formula	space group	method	result
GdNi2Ga3 intermetallic	P6/mmm	DFT-r2SCAN	mean Gd Bader volume 17.4 Å3; mean Ni Bader volume 14.1 Å3; mean Ga Bader volume 15.8 Å3
Sr5Zn6 intermetallic	Cmmm	DFT-r2SCAN	mean Sr Bader volume 24.0 Å3; mean Zn Bader volume 34.4 Å3
strontium palladium aluminum oxide (Sr2PdAlO6)	I4/m	DFT-r2SCAN	mean Sr Bader volume 15.0 Å3; mean Pd Bader volume 10.0 Å3; mean Al Bader volume 3.1 Å3; mean O Bader volume 11.9 Å3
spinel CdGa2O4	Fd-3m	DFT-r2SCAN	mean Cd Bader volume 16.2 Å3; mean Ga Bader volume 7.3 Å3; mean O Bader volume 12.3 Å3
KLuSiS4	P2_1	DFT-r2SCAN	mean K Bader volume 22.1 Å3; mean Lu Bader volume 14.1 Å3; mean Si Bader volume 5.3 Å3; mean S Bader volume 32.0 Å3
C10H9ClCuN2O5	C2/m	r2SCAN+rVV10	mean N Bader volume 12.9 Å3; mean H Bader volume 5.6 Å3; mean Cu Bader volume 10.7 Å3; mean C Bader volume 10.1 Å3; mean O Bader volume 16.5 Å3; mean Cl Bader volume 5.5 Å3
Hf2Ta2Pd intermetallic	I4/mmm	DFT-r2SCAN	mean Hf Bader volume 15.6 Å3; mean Ta Bader volume 19.8 Å3; mean Pd Bader volume 22.4 Å3
Rb2Ga2Se3	C2/m	r2SCAN+rVV10	mean Rb Bader volume 28.0 Å3; mean Ga Bader volume 18.2 Å3; mean Se Bader volume 37.9 Å3
Sc2IrPt3Si4	P-4m2	DFT-r2SCAN	mean Sc Bader volume 11.3 Å3; mean Ir Bader volume 21.1 Å3; mean Pt Bader volume 24.6 Å3; mean Si Bader volume 10.7 Å3
MnPdTiSe4	Cm	DFT-r2SCAN	mean Mn Bader volume 11.7 Å3; mean Pd Bader volume 16.6 Å3; mean Ti Bader volume 9.9 Å3; mean Se Bader volume 25.8 Å3
MgPt6Zn	P4/mmm	DFT-r2SCAN	mean Mg Bader volume 4.9 Å3; mean Pt Bader volume 17.5 Å3; mean Zn Bader volume 9.7 Å3
Au6ZnGa2 intermetallic	C2/m	DFT-r2SCAN	mean Au Bader volume 20.3 Å3; mean Zn Bader volume 11.7 Å3; mean Ga Bader volume 13.2 Å3
cesium indium thorium bromide (CsInThBr6)	P-31c	r2SCAN+rVV10	mean Cs Bader volume 41.7 Å3; mean In Bader volume 33.6 Å3; mean Th Bader volume 21.3 Å3; mean Br Bader volume 42.1 Å3
BaZrSe3	Pnma	r2SCAN+rVV10	mean Ba Bader volume 26.0 Å3; mean Zr Bader volume 13.6 Å3; mean Se Bader volume 32.4 Å3
barium zinc germanide (Ba2ZnGe3)	P6_3/mmc	DFT-r2SCAN	mean Ba Bader volume 28.4 Å3; mean Zn Bader volume 20.6 Å3; mean Ge Bader volume 29.7 Å3
Mo2FeNi	P4/mmm	DFT-r2SCAN	mean Mo Bader volume 14.3 Å3; mean Fe Bader volume 11.8 Å3; mean Ni Bader volume 12.5 Å3